hafnium titanium oxide Hf2TiO6 (Pbcn), element: O
functional: HSE06, with a core hole
HSE06 range of O 1s core-level binding energies over all sites: 0.10 eV